[rev-vdW-DF2] bare rutile SnO2(110), ordered monolayer of the amine C10H6F17N (R-NH2 → RNH2*, R = 1H,1H,2H,2H-perfluorodecyl), Γ = 3.11 molecules nm⁻², 2/cell (remark: sensitive to the slab's thickness): tail gauche bond count = 0 per cell, ⟨N_bonds⟩ (molecule–surface) = 1 per molecule, average length of the bonds between the molecule's nitrogen and surface tin = 2.29 Å
[rev-vdW-DF2] bare wurtzite ZnO(10-10), ordered monolayer of the carboxylic acid C12H22O2 (R-COOH → RCOO* + H*, R = undec-10-enyl, H* on a surface anion), Γ = 4.47 molecules nm⁻², 3/cell: tail gauche bond count = 0 per cell, ⟨N_bonds⟩ (molecule–surface) = 1.33 per molecule, average length of the bonds between the molecule's oxygen and surface zinc = 1.96 Å